Simulation summary

KLiAgF<sub>6</sub> (space group C2) was studied in r²SCAN, where its average spin moment per Ag atom including induced moments equals 1 μ_B. Within r²SCAN, Y<sub>2</sub>Pd<sub>5</sub>Cu<sub>5</sub> (space group Pmmm) is found to have a mean atomic volume of 16.1 A^3/atom.